the gas-phase dissociative ionization e⁻ + Ni(PF3) → Ni + PF3⁺ + 2 e⁻ by PBE0-D3(BJ)//ωB97X-D3(BJ) (remark: not checked against measurements; the double hybrid and the other functionals disagree) -> thermochemical threshold Eth(0 K) 12.28 eV
gas-phase dissociative electron attachment e⁻ + ZnEt(NEt2) → ZnEt + NEt2⁻ by ωB97M-V//ωB97X-D3(BJ) (remark: not checked against measurements) -> thermochemical threshold Eth(0 K) 2.35 eV
Si0.5Ge0.5(100)-(2×1) with H-capped dimers (one H per dimer atom) and adsorbed SiH3, adsorbed as the whole molecule, 0.82 per square nanometre by r²SCAN+rVV10 (remark: one random arrangement of the alloy; at best metastable, as a reacted form is lower in r2SCAN+rVV10; a bond of the surface opens) -> min d(Si–Si) (adsorbate–substrate) 2.35 angstrom, largest Δd(Si-H) on adsorption 0.009 angstrom
gaseous Si(NH2)(NMe2)3 by PBE0-D3(BJ) -> μ 0.59 D, HOMO energy level -5.91 eV, calculated ε_LUMO − ε_HOMO 5.64 eV, ZPE 722.9 kJ/mol, absolute entropy at 298 K (standard state) 527 J/(mol K), strongest infrared absorption peak, harmonic wavenumber 2970 cm⁻¹
second transition state in the aqueous cleavage of the Si-O bond of Si(OH)3-OAl(OH)2(H2O) (a cluster model of a silicate of Al) by OH⁻, 3 further explicit waters, etchant at 1 mol/L, associative path; at this point: Si-O breaks by ωB97M-V/SMD//B3LYP-D4 -> WBI of the Si–O bond to the leaving group 0.23, IAO charge on the central Si atom 1.90 e, q_IAO(leaving O) -0.91 e
C2H6 adsorbate on hydroxylated hexagonal wurtzite ZnO(10-10) with surface densities of 3.0 nm⁻² terminal OH, 3.0 nm⁻² bridging OH and 3.0 nm⁻² H2O, adsorbed as the whole molecule, 0.75 per square nanometre by r²SCAN+rVV10 -> shortest nonbonded H···Zn distance between adsorbate H and surface Zn 2.91 angstrom, largest Δd(C-H) on adsorption 0.002 angstrom, largest change in d(C–C) from the free to the adsorbed molecule 0.000 angstrom
reaction [FeCl(H2O)5]²⁺(aq) + Cl⁻(aq) ⇌ [FeCl2(H2O)4]⁺(aq) + H2O by ωB97M-V/C-PCM//B3LYP-D4 with no outer waters (remark: the same calculation in ωB97M-V/SMD missed its lab check) -> log stability constant (log₁₀ K) at 25 °C 11.5
H interstitial in 1:4:1 (In:Ga:Zn) amorphous In-Ga-Zn oxide, EF at CBM, ½H2 as reference state, 174-atom structure no. 3 by HISS (remark: a learned potential made the glass; not checked against measurements; includes a lasting rearrangement of the glass) -> most-stable-site formation energy (charge -1, OH plus two adjacent trapped electrons) -0.28 eV
atomic S adsorbed on bare RuAl(110), coverage 1.00 per nm² by r²SCAN+rVV10 (remark: this method missed its lab check) -> E_ads (negative for stable adsorption) -5.51 eV
Ir in Fm-3m, free-standing (111) slab, 0.67 nm thick,, 3-atomic-layer slab, ordered N adsorption on the top side at a coverage of 7.8 × 10¹⁴ atoms/cm² by r²SCAN (remark: not checked against measurements; the adsorbed layer is unstable against desorbing as molecules) -> [E(slab + n N) − E(slab) − (n/2) E(N2)]/n without ZPE 0.20 eV
pristine W(110), reaction [C2H3O2]* + HfCp2Cl2 → Cl* + [C2H3O2]Hf(C5H5)2Cl* (HfCp2Cl2 = dichlorobis(cyclopentadienyl)hafnium) at a full inhibitor layer of acetic acid (bound by AcOH → C2H3O2* + ½ H2; 7.4 per nm²), less one molecule per cell,, 1.48 nm² periodic slab, gas held at 10 Pa by transition-state theory on rev-vdW-DF2//r²SCAN+rVV10 (remark: not checked against measurements; a structure isn't fully relaxed; an upper limit; from a constrained structure, not a true saddle; its electronic state is in doubt; the true top may be higher; with estimated vibrations) -> activation energy for reaction out of the adsorbed state from the Arrhenius equation at 250 °C 2.09 eV, decadic logarithm of the rate coefficient in s⁻¹ for reaction out of the adsorbed state at 250 °C -8.1
amorphous Ta2O5 with 4.7 OH per nm², reaction O-H* + MoO2Cl2 → O-MoO2Cl* + HCl at a full inhibitor layer of (dimethylamino)trimethylsilane (bound by SiMe3(NMe2) + H* → SiC3H9* + C2H7N; 3.9 per nm²), less one molecule per cell,, 1.27 nm² cell by r²SCAN+rVV10 (remark: one patch of a glass that a learned potential made; the slab has a lower form) -> Bader charge on the reacting O atom in the transition state -1.19 e, Bader charge on the reacting H atom in the transition state 0.49 e, Bader charge on the reacting Mo atom in the transition state 2.56 e, Bader charge on the reacting Cl atom in the transition state -0.55 e
the reaction Ru(acac)2(CO)2(g) + 2 BH3(g) → Ru(s) + 2 BH2OC(CH3)(CHC(CH3)(O))(g) + 1/2 C2H4(g) + CO2(g), acac: acetylacetonate by optB88-vdW//rev-vdW-DF2 (remark: this method missed its lab check, putting depositions too far uphill) -> E_elec(products) − E_elec(reactants) -3.80 eV, reaction free energy at 200 °C with each gas at 1 bar -3.86 eV, reaction free energy at 300 °C with each gas at 1 bar -3.91 eV, reaction free energy at 400 °C with each gas at 1 bar -3.95 eV
isolated neutral Cr–Mn atom pair, zero of energy at infinitely separated atoms, lowest electronic state obtained by scalar-relativistic PBE0 (remark: not checked against measurements) -> interaction energy ΔE_int at 0.5 Å 1061.2 eV, interaction energy ΔE_int at 0.6 Å 529.7 eV, interaction energy ΔE_int at 0.7 Å 278.0 eV, interaction energy ΔE_int at 0.8 Å 153.8 eV, interaction energy ΔE_int at 0.9 Å 88.12 eV, interaction energy ΔE_int at 1 Å 50.75 eV
Nb-doped β-Ga2O3 (C2/m, 4.17% of Ga sites substituted, 1.6×10²¹ cm⁻³), periodically repeated neutral dopants, site with 6 O neighbors and point symmetry m, r2SCAN lattice constants of the pristine host, no SOC by r²SCAN (remark: the same calculation in HSE06 missed its lab check; dopant states pin the Fermi level, so the carrier count is an estimate) -> Burstein–Moss shift ΔEBM (undoped host, rigid bands, same electron concentration) 0.785 eV, rigid-band electron optical effective mass of the undoped host at equal carrier density 0.379 m₀, unscreened ħω_p (undoped host, rigid bands, same electron concentration) 1.42 eV
thermal ALD of Mo on Mo(110) from MoOF4, then SiH4, doses: 10 Pa for 2 s then 100 Pa for 10 s, with 5 s purges by a mean-field microkinetic model on RPBE//rev-vdW-DF2 (worse than guessing on published processes) (remark: this model missed its lab check; some by-products' volatility is assumed) -> low-temperature edge of the ALD window for temperatures scanned from 50 to 400 °C 100 °C, high-temperature end of the ALD window for a scan from 50 to 400 °C 400 °C
Zr-doped β-Ga2O3 (C2/m, 8.33% of Ga sites substituted, 3.2×10²¹ cm⁻³), r2SCAN cell dimensions of the dopant-free crystal, periodic neutral dopants on 6-coordinate sites with O ligands, spin-orbit effects excluded by HSE06 on r²SCAN geometries (remark: this method missed its lab check; the Fermi level is uncertain) -> Fermi energy measured from the top of the valence band 5.981 eV, absorption-edge blueshift 1.855 eV
single Cu adatom at an Sb-substituted A-type step of Cu(111), with every second edge atom replaced by Sb by transition-state theory on PBEsol with r²SCAN+rVV10's prefactor (remark: the same calculation in r2SCAN+rVV10 missed its lab check on barriers; the adatom is metastable, as it's lower once it enters or rearranges the surface; the added element's arrangement is assumed; only a scale, as the barrier is under 3 kT) -> hop frequency per pathway on the terrace at 100 °C 1.2e+11 s⁻¹, hop frequency per pathway on the terrace at 250 °C 2.8e+11 s⁻¹, hop frequency per pathway on the terrace at 400 °C 4.3e+11 s⁻¹
fluorite-type CoSi2 in Fm-3m, W substitutional on Co by r²SCAN (remark: not checked against measurements) -> V_rel 10.6 Å³, (dE_f/dε_∥)_min over orientations, (001) biaxial strain, tension positive -306 meV/%, maximum dE_f/dε over defect orientations for biaxial tensile strain in the (001) plane -2 meV/%, strain sensitivity of the defect formation energy under [100] uniaxial tensile stress, signed minimum over orientations -96 meV/%, maximum ∂E_form/∂ε over orientations, uniaxial tension along [100] with lateral relaxation 94 meV/%
gas-phase reaction Ta(NtBu)H(NMe2)2 → Ta(NtBu)(NMe2) + HNMe2 by transition-state theory on ωB97M-V//PBE0-D3(BJ) (remark: not checked against measurements; the saddle lies below the separated products) -> log10 of the high-pressure-limit rate constant in s⁻¹ at 200 °C -18.3, log10 of the high-pressure-limit rate constant in s⁻¹ at 300 °C -11.9, log10 of the high-pressure-limit rate constant in s⁻¹ at 400 °C -7.4
a 3-atom Ta cluster on bare InP(110), lowest form found, including any reaction with the surface by rev-vdW-DF2 (remark: the same calculation in r2SCAN+rVV10 missed its lab check; may include a change of the surface itself; an atom lies within the surface; it reacts with the surface, and a lower structure may well be missing) -> −E_form per atom of the adsorbed cluster, relative to isolated adatoms (positive = stable) 1.58 eV, energy per atom above the bulk-metal reference 0.67 eV, per-atom atomization energy of the supported cluster, to free atoms and the bare surface 7.58 eV
ordered Ge0.25Si0.75 in P-4m2, interstitial Na atom, atomically ordered alloy, growth limit most favourable to defect formation, sodium chemical potential of -0.42 eV measured from the element by r²SCAN with HSE06 band edges (remark: a lower state may be missing; not checked against measurements) -> formation energy (charge +1, Fermi level at VBM) 1.26 eV, formation energy with the Fermi level at midgap 1.72 eV
amorphous SiO2 with 4.1 OH per nm², reaction iPrOH → OiPr* + H* (by O-H scission, opening one of the surface's Si-O bonds; iPrOH = isopropanol), 1.45 nm² cell by r²SCAN+rVV10 (remark: one patch of a glass that a learned potential made; the slab has a lower form) -> Bader charge on the reacting Si atom in the transition state 3.35 e, Bader charge on the reacting H atom in the transition state 0.66 e
gaseous Ni(CO)3, name: tricarbonylnickel by ωB97M-V//ωB97X-D3(BJ) (remark: not checked against measurements; unsure, as CCSD(T) disagrees; the double hybrid and the other functionals disagree) -> vertical ionization energy 8.22 eV